First-principles data

## ordered Mg0.5Zn0.5Co2S4 in F-43m, no. 216, under biaxial strain of -3% in the (111) plane
HSE06 results
volume per atom: 15.5 Å³ per atom

## O6PtY2Zn in R-3, no. 148
r2SCAN results
hole conductivity effective mass (directional harmonic mean): 1.474 m_0

## BeCd6Te7 in R3
r2SCAN results
remark: without LO-TO splitting
highest Γ-point phonon frequency: 399 cm^-1

## ordered In0.6Sc0.4N in C2/m, no. 12
PET-OMAD-S (machine-learned potential) results
volume per atom: 12.0 Å³ per atom

## Co3Ni2Pd3Pt2 in P4mm, no. 99
TM results
N(E) within ~0.2 eV of EF: 1.055 states/eV per atom
spin polarization P close to the Fermi level: -65.77 %
highest spin moment of any atom: 1.973 Bohr magnetons

## S3Zr in P2_1/m, no. 11
rev-vdW-DF2 results
calculated direct gap Eg,dir: 1.192 eV
experimental value: smallest direct gap = 2.57 eV (ZrSe3 type, single crystal, E perpendicular to b, optical absorption)

## C5H12S4 in I-4, no. 82
rVV10 results
remark: doubtful
conduction-band effective mass: 1.50 m_0

## BrH4Sb in P4/nmm, no. 129
HSE06+D3 results
volume per atom: 15.3 Å³ per atom

## ilmenite-type MgGeO3 in R-3, -1.5% uniaxial strain along [1-100], other dimensions held
r2SCAN results
elastic strain energy: 2.991 meV/atom
longitudinal stress in uniaxial tension (+) or compression (−): -5.998 GPa

## S4Se2Sn2V in C2/m, no. 12
PBEsol+DMFT results
long-time d-shell moment in the paramagnet (maximum over sites): 1.182 Bohr magnetons
largest instantaneous d-electron local moment: 2.004 Bohr magnetons
quasiparticle mass enhancement: 1.961

## BeMg7S6Se2 in P3m1, no. 156
PET-MAD-S 1.6 (machine-learned potential) results
C44: 16.21 GPa
isotropic Poisson ratio (VRH): 0.353
longitudinal sound speed in the polycrystalline material: 5.800 km/s
transverse acoustic velocity vT in polycrystalline form: 2.767 km/s
Debye characteristic temperature from elastic data: 328.1 K

## NbRuSc in Pmmm, no. 47
r2SCAN-L results
calculated electronic band gap: 0.00 eV

## CoPt7 in I4/mmm, no. 139
PBEsol results
remark: not the ground state
N(E) within ~0.4 eV of EF: 1.458 states/eV per atom
highest spin moment of any atom: 2.036 Bohr magnetons

## LaF3 in P63/mmc, +2% uniaxial strain along [0001]
LDA results
onset energy of strong light absorption (abs. coeff. 10/μm): 6.406 eV
R at 589 nm: 7.654 %
index of refraction n for 589 nm light: 1.765
extinction coefficient k at 589 nm: 0.000
index of refraction n for 193 nm light: 2.353
extinction coefficient k at 193 nm: 0.159
experimental value: unstrained LaF3 (tysonite, P-3c1): refractive index = 1.6 (single crystal)

## AlCr in Fd-3m, no. 227, under biaxial strain of -1.5% in the (110) plane
PBEsol+DMFT results
long-time d-shell moment in the paramagnet (maximum over sites): 0.086 Bohr magnetons
largest instantaneous d-electron local moment: 1.962 Bohr magnetons
quasiparticle mass enhancement: 1.275

## Al5Lu4Sc in P4/mmm, no. 123
MS-B86bl results
remark: doubtful: it includes the strain energy of another functional's geometry
enthalpy of formation: -0.39 eV atom⁻¹